[B3LYP-D4/C-PCM with 12 explicit outer waters] aqueous-phase [Cu(C2H3O3)(H2O)], T-shaped, singlet, ligand bound by 1 alcohol OH and 1 carboxyl O, protonated at coordinated alcohol O; ligand, in any protonation state: glycolate: d_av(Cu–O_carboxyl) = 1.932 Å, mean Cu–OH bond length (ligand alcohol OH) = 2.361 Å, ⟨r(Cu–OH2)⟩ = 1.907 Å, number of solute–outer water hydrogen bonds with the solute as donor = 3, hydrogen-bond number N_HB (donor: outer waters, acceptor: solute) = 4